| compound | space group | case | functional | remark | solute-vacancy binding energy (positive if they attract) [eV] |
|---|---|---|---|---|---|
| IrAl intermetallic | Pm-3m | vacancy-assisted yttrium migration, Al-site substitutional–vacancy pair, vacancy also on the Al site | PBEsol on r²SCAN geometries | not checked against measurements | 0.04 |